Simulation summary

derived from G0W0 from r2SCAN predicts that tetragonal As<sub>4</sub>Cd<sub>3</sub>Li<sub>2</sub>Si (No. 121) (start: r²SCAN) has a calculated mismatch between the G0W0 gap and 0.8 eV of 0.15 eV.